MgHgSi2P4 (I-4) by hybrid DFT (HSE06) => theoretical minimum direct band gap 2.243 eV
SiGe5N8 (Cc) by DFT-PBEsol => theoretical minimum direct band gap 2.762 eV